Simulation summary

- Na$_{2}$SO [P31m, No. 157], +2% biaxial strain in the (0001) plane, other dimensions held: PBE0@PBE calculated lowest direct bandgap 3.627 eV
- BaFe$_{2}$S$_{3}$ [Cmcm, No. 63], +1.5% uniaxial strain along [100]: DFT-PBE (remark: doubtful) density of states within about 0.4 eV of the Fermi energy 0.664 states/eV per atom, E(ε) − E(0) 0.853 meV/atom, σ$_{uniaxial}$ (tensile > 0) 0.995 GPa